Computed values

Formula  Space group  System  Theory  Remark  Result
bare Mo(110) surface  -  C atom (bonded to H and 2 C, and to Mo of the surface; C-C 1.44 to 1.46 Å, C-surface Mo 2.46 Å) of intact adsorbed PhSH, adsorbed at a surface density of 0.89 × 10¹⁴ per cm²  r2SCAN ΔSCF on r2SCAN+rVV10 geometries  not checked against measurements; at best metastable, as a reacted form is lower  core-level C 1s binding-energy shift (relative to C bonded to H and 2 C in gaseous PhSH, 1.39 and 1.40 Å from its heavy neighbours, after adding the adsorbate-free surface's work function) -0.79 eV; initial-state part of the C 1s shift (relative to C bonded to H and 2 C in gaseous PhSH, 1.39 and 1.40 Å from its heavy neighbours, after adding the adsorbate-free surface's work function) 2.01 eV; final-state (screening) part of the C 1s shift (relative to C bonded to H and 2 C in gaseous PhSH, 1.39 and 1.40 Å from its heavy neighbours, after adding the adsorbate-free surface's work function) -2.80 eV
bare β-Si3N4(0001)  -  C atom (in C2H5O; bonded to 2 H, O and C) of reacted EtOH (split into C2H5O (on Si) and H (on N)), coverage 0.67 per nm²  PBEsol ΔSCF on r2SCAN+rVV10 geometries  not checked against measurements; the surface is metastable, as it has a lower form; other products may be lower  core-level C 1s binding-energy shift (relative to C bonded to 2 H, O and C in gaseous EtOH) -1.04 eV
clean (010) surface of β-Ga2O3  -  C atom (in C5H7O2; bonded to 3 H and C; one of 2 alike) of reacted acetylacetone (enol) (split into C5H7O2 (on Ga) and H (on O)), adsorbed at a surface density of 0.73 × 10¹⁴ per cm²  PBEsol ΔSCF on r2SCAN+rVV10 geometries  not checked against measurements; the surface is metastable, as it has a lower form; other products may be lower  C 1s core-level shift with respect to C bound to 3 H and one C in gas-phase acetylacetone, 1.50 Å from its non-hydrogen neighbour 0.12 eV
bare Si(100), with buckled dimers (p(2×2))  -  C atom (bonded to 2 H and 2 C; 2.9 Å above the adsorbate-free surface's top heavy atom) of intact adsorbed BuSH, coverage 0.85 per nm²  PBEsol ΔSCF on r2SCAN+rVV10 geometries  not checked against measurements  core-level C 1s binding-energy shift (relative to C bonded to 2 H and 2 C in gaseous BuSH, 1.52 and 1.53 Å from its heavy neighbours) -0.63 eV
hydroxylated m-HfO2(-111) slab with 2.3 singly coordinated and 2.3 bridge-bonded OH groups per nm² of surface  -  C atom (in C5H13O2Si; bonded to 2 H and 2 C) of the adsorbed product of the step O-H* + Si(nPr)(OMe)3 → O-Si(nPr)(OMe)2* + MeOH, adsorbed at a surface density of 0.76 × 10¹⁴ per cm²  HSE06 ΔSCF on r2SCAN+rVV10 geometries  not checked against measurements; the product may have lower forms  core-level C 1s binding-energy shift (relative to C bonded to 2 H and 2 C in gaseous Si(nPr)(OMe)3) -0.86 eV
α-cristobalite SiO2(101) surface with 4.9 single silanol groups per nm²  -  C atom (bonded to H, 2 C and Y; one of 15 alike) of intact adsorbed YCp3, adsorbed at a surface density of 0.61 × 10¹⁴ per cm²  r2SCAN ΔSCF on r2SCAN+rVV10 geometries  not checked against measurements  core-level C 1s binding-energy shift (relative to C bonded to H, 2 C and Y in gaseous YCp3) -0.52 eV; initial-state part of the C 1s shift (relative to C bonded to H, 2 C and Y in gaseous YCp3) 0.02 eV; final-state (screening) part of the C 1s shift (relative to C bonded to H, 2 C and Y in gaseous YCp3) -0.54 eV
hydroxylated wurtzite ZnO(0001), with 5.6 bridging OH per nm²  -  C atom (in CH4InO; bonded to 3 H and In) of the adsorbed product of the step O-InMe2* + H2O → O-InMe(OH)* + CH4 (earlier: InMe3 binds at O-H and loses Me as CH4), coverage 0.92 per nm²  HSE06 ΔSCF on r2SCAN+rVV10 geometries  not checked against measurements; the slab has an unscreened polarization field; the product may have lower forms  C 1s core-level shift (CLS) referenced to C with 3 H and one In as bonded neighbors in the free TMIn molecule -1.61 eV
nitrided SiO2 on the 4H-SiC{0001} faces  -  C atom (bonded to 1 C at 1.69 Å and 3 Si at 1.91 to 1.96 Å; bonded to the added C; 6.3 Å into the 4H-SiC from the interface at the Si face (0001) of 4H-SiC) at C on Si's site (charge 0; 5.8 Å into the 4H-SiC from the interface at the Si face (0001) of 4H-SiC) in a stack  HSE06 ΔSCF  atoms' shifts narrowly missed their lab check; one small model of the interface  C 1s binding energy shift with respect to the average in the interior of defect-free 4H-SiC 0.67 eV
amorphous Al2O3 with 7.2 F per nm²  -  C atom (bonded to H and 2 C; one of 5 alike) of intact adsorbed aniline, coverage 0.90 per nm²  HSE06 ΔSCF on r2SCAN+rVV10 geometries  not checked against measurements; one small patch, and a learned potential made the glass; the surface is metastable, as it has a lower form; a bond of the surface opens  core-level C 1s binding-energy shift (relative to C bonded to H and 2 C in gaseous aniline, 1.39 and 1.39 Å from its heavy neighbours) 0.82 eV
bare Ru(0001) surface  -  C atom (in C12H10Mo; bonded to H and 2 C, and to 2 Ru of the surface) of reacted Mo(C6H6)2 (split into C12H10Mo (on Ru) and 2 × H (on Ru)), adsorbed at a surface density of 0.99 × 10¹⁴ per cm²  r2SCAN ΔSCF on r2SCAN+rVV10 geometries  not checked against measurements; other products may be lower  core-level C 1s binding-energy shift (relative to C bonded to H, 2 C and Mo in gaseous Mo(C6H6)2, after adding the adsorbate-free surface's work function) -0.17 eV; initial-state part of the C 1s shift (relative to C bonded to H, 2 C and Mo in gaseous Mo(C6H6)2, after adding the adsorbate-free surface's work function) 2.42 eV; final-state (screening) part of the C 1s shift (relative to C bonded to H, 2 C and Mo in gaseous Mo(C6H6)2, after adding the adsorbate-free surface's work function) -2.59 eV
bare Rh(111) surface  -  C atom (bonded to H, 2 C and Ru, and to Rh of the surface) of intact adsorbed Ru(EtCp)2, adsorbed at a surface density of 1.01 × 10¹⁴ per cm²  r2SCAN ΔSCF on r2SCAN+rVV10 geometries  not checked against measurements; partly dissociated, with a bond stretched by over 18%  C 1s binding energy shift relative to C bonded to H, 2 C and Ru in gas-phase Ru(EtCp)2 (1.43, 1.43 and 2.18 Å from its heavy neighbors), with the adsorbate-free surface's work function added -0.20 eV; initial-state part of the C 1s shift (relative to C bonded to H, 2 C and Ru in gaseous Ru(EtCp)2, 1.43, 1.43 and 2.18 Å from its heavy neighbours, after adding the adsorbate-free surface's work function) 2.32 eV; final-state (screening) part of the C 1s shift (relative to C bonded to H, 2 C and Ru in gaseous Ru(EtCp)2, 1.43, 1.43 and 2.18 Å from its heavy neighbours, after adding the adsorbate-free surface's work function) -2.52 eV
pristine TiN (100) facet  -  C atom (bonded to 2 H, C and I) of intact adsorbed EtI, adsorbed at a surface density of 0.86 × 10¹⁴ per cm²  r2SCAN ΔSCF on r2SCAN+rVV10 geometries  not checked against measurements  core-level C 1s binding-energy shift (relative to C bonded to 2 H, C and I in gaseous EtI, after adding the adsorbate-free surface's work function) -3.80 eV; initial-state part of the C 1s shift (relative to C bonded to 2 H, C and I in gaseous EtI, after adding the adsorbate-free surface's work function) 0.20 eV; final-state (screening) part of the C 1s shift (relative to C bonded to 2 H, C and I in gaseous EtI, after adding the adsorbate-free surface's work function) -4.00 eV
bare W(110) surface  -  C atom (in C8H22MoN4; bonded to 2 H and N, and to 3 W of the surface; one of 2 alike) of reacted Mo(NMe2)4 (split into C8H22MoN4 (on W) and 2 × H (on W)), adsorbed at a surface density of 0.88 × 10¹⁴ per cm²  r2SCAN ΔSCF on r2SCAN+rVV10 geometries  not checked against measurements; other products may be lower  core-level C 1s binding-energy shift (relative to C bonded to 3 H and N in gaseous Mo(NMe2)4, after adding the adsorbate-free surface's work function) -0.58 eV; initial-state part of the C 1s shift (relative to C bonded to 3 H and N in gaseous Mo(NMe2)4, after adding the adsorbate-free surface's work function) 2.59 eV; final-state (screening) part of the C 1s shift (relative to C bonded to 3 H and N in gaseous Mo(NMe2)4, after adding the adsorbate-free surface's work function) -3.17 eV
bare Ir(111)  -  C atom (bonded to H and C, and to 2 Ir of the surface; one of 2 alike) of intact adsorbed C2H2, coverage 0.98 per nm²  RPBE ΔSCF on r2SCAN+rVV10 geometries  not checked against measurements  C 1s CLS (ref. C bonded to H and C in gaseous C2H2, work function of the adsorbate-free surface added) -2.20 eV
4H-SiC  P63mc  P on Si's site next to a vacancy of Si, 4H polytype, charge -3, on the Si site with 4 C at 1.88 to 1.89 Å and the Si site with 4 C at 1.89 to 1.90 Å, atom: C with 3 Si at 1.77 Å, 2.1 Å from the defect  PBEsol ΔSCF on r2SCAN geometries  such values missed their lab check  C 1s core-level shift relative to the same site in the perfect crystal -2.89 eV; C 1s BE shift referenced to the mean over C sites in the pristine host -2.92 eV
diamond (C)  -  silicon-nitrogen pair (SiC–NC), charge -1, atom: C with 3 C at 1.52 to 1.53 Å and 1 Si at 1.81 Å, 1.8 Å from the defect  PBEsol ΔSCF on r2SCAN geometries  such values missed their lab check  C 1s core-level shift relative to the perfect crystal -2.18 eV